{"formula": "monoclinic Nb₃Mo₇", "sg": "C2/m, #12", "xc": "r2SCAN", "lightness (L*)": 81, "CIELAB red-green coordinate a*": -1, "colour coordinate b*": -1, "colour coordinate C* (CIELAB)": 1}